| formula | symmetry | case | theory | result |
|---|---|---|---|---|
| Cu4CoO3 | Ima2 | - | r²SCAN | net spin moment 0.38 μ_B/atom |
| Zn2InAlO5 | P63/mmc, No. 194 | - | GGA-PBEsol | formation energy per atom -1.95 eV per atom |
| ZrHfO4 | P4/mmm | - | GGA-PBE | mh* (harmonic average over directions) 0.715 mₑ |
| MnFeNi2 | Pmmm, No. 47 | -3.6% biaxial strain parallel to (001) | GGA-PBEsol | electronic density of states near the Fermi level (within about 0.4 eV) 1.002 states/eV per atom; maximum site-projected spin moment 2.551 Bohr magnetons; E(ε) − E(0) 40.26 meV per atom; mean biaxial stress (tension positive) -16.86 GPa |